{"formula": "palladium platinum selenide Pd₃PtSe₈", "sg": "R-3, rhombohedral", "xc": "r²SCAN", "remark": "doubtful: it includes the strain energy of another functional's geometry", "ΔE_mix vs. Pa-3 PdSe₂ and Pa-3 PtSe₂ [meV/atom]": 8.266}